[DFT (r2SCAN)] Zn4Au2Sr (space group P4_2/mnm, tetragonal): cell volume per atom = 19 Å^3/atom
[r2SCAN+rVV10] GeAs4Te7 (space group P-3m1, trigonal): single-crystal elastic constant C11 = 100 GPa, single-crystal elastic constant C12 = 21.9 GPa, single-crystal elastic constant C13 = 22.5 GPa, single-crystal elastic constant C33 = 37.6 GPa, single-crystal elastic constant C44 = 25.8 GPa, single-crystal elastic constant C14 = 13.1 GPa
[DFT (r2SCAN)] Mn2LaP2 (space group I4/mmm, tetragonal): cell volume per atom = 19 Å^3/atom
[r2SCAN+rVV10] PuCsCl6 (space group C2/m, monoclinic): net spin moment = 0.0 μ_B/atom